Calculated properties

ZrCoAs in #160 (wavelength: 633, thickness: 10) was studied in r2SCAN, for the best-conducting or the mean polarisation, where its photon energy at which the interband ε2 reaches 1 for the best-conducting or the mean polarization equals 0.37 eV.